Calculated properties

compound, symmetry, system, functional, ionization potential [eV]
BeB2O4(101) surface, I-42d, -, r²SCAN, 7.61
CsFeTe2 (cesium iron telluride), I-4m2, (001) surface, r2SCAN+rVV10, 1.59